DFT results

| compound | symmetry | system | functional | result |
|---|---|---|---|---|
| Mo$_4$NbZr | P-3m1, no. 164 | - | PET-OMat-S (machine-learned potential) | lowest optical phonon at the zone centre (negative if imaginary) 157.8 cm⁻¹ |
| Ag2ZnIn | I-4m2 | - | MACE-MPA-0 (machine-learned potential) | lowest optical phonon at the zone centre (negative if imaginary) 67.40 cm⁻¹ |
| MoAs$_2$ | P6$_3$/mmc, no. 194 | using the CrAs$_2$ cell parameters | DFT-r2SCAN | lowest optical phonon at the zone centre (negative if imaginary) 51.94 cm⁻¹ |
| HfZr3N | Pm-3m | - | BEEF-vdW | lowest optical phonon at the zone centre (negative if imaginary) 136.8 cm⁻¹ |
| Zn2Hg4Se5Te | P3m1 | +1% biaxial strain in the (10-10) plane | DFT-PBEsol | lowest optical phonon at the zone centre (negative if imaginary) 17.24 cm⁻¹ |
| BaPtCuZn | R3m | - | SevenNet-l3i5 (machine-learned potential) | lowest optical phonon at the zone centre (negative if imaginary) 42.50 cm⁻¹ |
| YFe2Zn | R3m | - | PET-OMat-S (machine-learned potential) | lowest optical phonon at the zone centre (negative if imaginary) 108.0 cm⁻¹ |
| GaIn$_2$F$_5$ | I4mm, no. 107 | -1% uniaxial deformation along [110] | r2SCAN+rVV10 | lowest optical phonon at the zone centre (negative if imaginary) 51.42 cm⁻¹ |
| CuBC$_4$N$_4$ | P-43m, no. 215 | - | r2SCAN+D3(BJ) | lowest optical phonon at the zone centre (negative if imaginary) 77.56 cm⁻¹; mean electronic relative permittivity 3.141; long-wavelength refractive index (mean over directions) 1.772; birefringence (extraordinary less ordinary index) 0.000 |
| Pt$_3$Si$_2$ | R-3m, no. 166 | - | DFT-r2SCAN | lowest optical phonon at the zone centre (negative if imaginary) -111.3 cm⁻¹ |
| PbLi$_2$GeS$_3$Se | Cm, no. 8 | -2% isotropic strain within the (010) plane | DFT-PBEsol | lowest optical phonon at the zone centre (negative if imaginary) 29.53 cm⁻¹; mean electronic relative permittivity 8.529; long-wavelength refractive index (mean over directions) 2.920 |
| Si$_3$GeSn$_2$ | I-4m2, no. 119 | - | DFT (LDA) | lowest optical phonon at the zone centre (negative if imaginary) 63.67 cm⁻¹ |
| NiAs-type NbS | P6$_3$/mmc, no. 194 | - | optB88-vdW | lowest optical phonon at the zone centre (negative if imaginary) 143.7 cm⁻¹ |
| Al$_3$Ru$_2$Ca | P4/mmm, no. 123 | - | PET-OMAD-S (machine-learned potential) | lowest optical phonon at the zone centre (negative if imaginary) 104.0 cm⁻¹ |
| Zn$_4$S$_3$Se | Amm2, no. 38 | - | DFT-PBEsol | lowest optical phonon at the zone centre (negative if imaginary) 59.91 cm⁻¹; mean lattice thermal conductivity at 300 K 19.28 W/(m K); mean lattice thermal conductivity at 300 K with a single isotope of each element 20.25 W/(m K) |
| CoSi2 | I4/mcm | at 3 GPa | DFT-PBEsol | lowest optical phonon at the zone centre (negative if imaginary) 177.9 cm⁻¹ |